Computed values

* TiW2CoB3 (Cmcm), (001) surface, no spin: r2SCAN surface energy 3.47 J m-2
* (101)-oriented Mn3TiTc2O9 surface (Cc, #9): r²SCAN+U surface energy 1.33 J m-2
* (112)-oriented Mo2MnB4 surface (Immm, #71): r2SCAN surface energy 2.10 J m-2
* (221)-oriented Mo2TcB2 surface (P4/mbm, #127): r2SCAN surface energy 3.04 J m-2
* Pb2Tc3O8 (P2/m), (101) surface: r2SCAN (remark: may be polar) surface energy 1.22 J m-2
* (102)-oriented La2CuAlO6 surface (P21/c, #14): r²SCAN+U surface energy 1.19 J m-2
* (231)-oriented Co4Pt surface (I4/m, #87): r2SCAN surface energy 2.21 J m-2
* PrH3 (C2/m), (11-1) surface: PBEsol (remark: perhaps lowered by a distortion) surface energy 0.67 J m-2
* (110)-oriented Ti3Mo13 surface (Amm2, #38): r2SCAN surface energy 3.06 J m-2
* (110)-oriented TaNiAs surface (Pnma, #62), spin polarisation off: r2SCAN surface energy 1.55 J m-2
* (10-1)-oriented NaAgSn2F10·2H2O surface (C2/m, #12): r2SCAN surface energy 0.09 J m-2
* (01-12)-oriented HfSnF6 surface (R-3, #148): r2SCAN surface energy 0.08 J m-2